Simulation summary

| crystal | symmetry | case | method | average voltage for full Na extraction (PBEsol+U+V) [V] |
|---|---|---|---|---|
| Na₂NiFeO₄ | P-1, triclinic | element: Na | PBEsol+U+V (each end's U and V by linear response) | 4.05 |